First-principles data

hafnium zirconate (Pc), carbon incorporated on the oxygen sublattice, initial O site with Hf×2, Zr×2 at ⟨d⟩ = 2.19 Å, final O site after gaining an electron with Hf×2, Zr×2 at ⟨d⟩ = 2.19 Å, spin moment 0 μB at q = +4, 1 μB at q = +3, metastable configuration for q = +3 | DD-r2SCAN (remark: it has rearranged away from the named sites; from an extrapolated curve; such values missed their lab check) | energy released on relaxing charge state +3 from the equilibrium geometry of charge state +4 to its own 1.23 eV | HR factor, q = +3, starting at the q = +4 geometry 47
the reaction Al(CH3)2Cl* → Al(CH3)Cl* + CH3* on Al-terminated θ-CuAl2(001) precovered with 3.8 (Cp) per nm², 1.83 nm² cell | r2SCAN+rVV10//rev-vdW-DF2 (remark: the same calculation in rev-vdW-DF2 missed its lab check on clean surfaces' barriers; the barrier may be far too high, as the path may not begin at the reactant's lowest pose; the layer rearranges into a higher form than its reference, and a lower one may exist; the search may have missed a lower arrangement of the layer) | TS energy vs. gas-phase reactant 0.64 eV
HfSiO4 (I41/amd), S on O's site next to a vacancy of O, in the lowest form on its migration path | HSE06 (remark: not checked against measurements) | lowest principal elastic dipole moment at charge 0 (positive sign: defect expands the lattice) 0.9 eV | middle principal value of the elastic dipole tensor Pij at q = 0 (positive = expands the crystal) 6.6 eV | largest principal value of the elastic dipole tensor in charge state 0 (positive for lattice expansion) 23.9 eV
cubic platinum (Fm-3m), P_i diffusion | r2SCAN + harmonic transition-state theory (remark: not checked against measurements; run without spin, though r2SCAN would give the crystal moments; the small cell strains the saddle, raising its energy; most of the impurity would be trapped at vacancies, so a measured diffusivity would be lower) | base-10 logarithm of the diffusivity D (m²/s) at 100 °C -21.3 | base-10 logarithm of the diffusivity D (m²/s) at 400 °C -14.5 | base-10 logarithm of the diffusivity D (m²/s) at 800 °C -11.4 | diffusion Ea (local Arrhenius slope, 400 °C) 1.12 eV | log10 D0 (D0 in m²/s, T = 400 °C) -6.2
Ir(chd)* + O* → Ir(cyclo[CH2CHCHCHCHCH])* + OH* on Ir(100), chd: 1,3-cyclohexadiene | harmonic transition-state theory on RPBE//rev-vdW-DF2 | base-10 logarithm of the per-site forward rate constant in s⁻¹ at 200 °C and unit coverages 2.8 | base-10 logarithm of the per-site forward rate constant in s⁻¹ at 300 °C and unit coverages 4.5 | base-10 logarithm of the per-site forward rate constant in s⁻¹ at 400 °C and unit coverages 5.7 | 300 °C reverse rate constant per site at unit coverages, log10(k/s⁻¹) 2.0
substitutional C on the Si site near the Al2O3/4H-SiC(0001) interface, 1.0 Å into 4H-SiC from interface 1, the Si face (0001) against Al2O3, site bonded to 3 C + 1 O | HSE06 (remark: one site in one model; shallow levels aren't counted; includes a wider rearrangement of the stack) | equilibrium charge state for EF = E_VBM of 4H-SiC 0.00 e | most stable charge state when EF lies at the CBM of 4H-SiC -2 e
Bi adatom on Ru(10-10) | PBEsol (remark: the same calculation in r2SCAN+rVV10 missed its lab check on barriers) | surface migration energy by the hopping mechanism, easiest direction 0.276 eV | activation energy for adatom hopping in the second easiest direction 1.126 eV
WSi2 (I4/mmm), interstitial F, another low site, F next to 1 Si and 2 W, 1.04 Å from the nearest ideal Si site | r²SCAN (remark: rough, from a coarse k-mesh) | V_rel 14.0 Å³
CoSi2 (Fm-3m), free-standing 1.13 nm thick (110) film, 6 atomic layers, with 5 H atoms/nm² adsorbed in an ordered layer on the top face | r²SCAN | adsorbate height h_H measured from the film's topmost atom 0.96 Å | shortest H–Co adsorbate–substrate distance 1.63 Å | shortest H–Si adsorbate–substrate distance 1.66 Å
monoclinic hafnium dioxide, vacancy-sulfur pair (V_Hf–S_O), charge -1, spin 1/2, on the O site with 3 Hf at a mean 2.08 Å, about C1 symmetry, nucleus: Hf with 7 O at 1.98 to 2.24 Å, 3.82 Å from the atom with the most spin | HSE06 (remark: this charge is never the stable one) | atomic spin population (Voronoi partitioning) 0.008 electrons | d-orbital spin population in the atom's PAW sphere 0.008 electrons
m-zirconium oxide, tantalum-scandium pair (Ta_Zr–Sc_Zr), lowest formation energy configuration for each q | HSE06 (remark: its two charges lie on unlike sites or axes; not checked against measurements) | charge-state transition level (1+/0) referenced to the VBM 0.41 eV | pressure coefficient of the (+1/0) transition level relative to the valence band maximum 1 meV/GPa | shift per unit pressure of the (+1/0) trap depth measured from the conduction band edge, EC − ET -5 meV/GPa
NiSi (Pnma), B migration by the interstitial mechanism | r²SCAN (remark: not checked against measurements; one hop wasn't confirmed by a DFT saddle, so a barrier may be higher) | classical (001) in-plane migration barrier (no ZPE) 1.06 eV | energy barrier to diffusion parallel to the (001) plane including zero-point vibrational energy 1.05 eV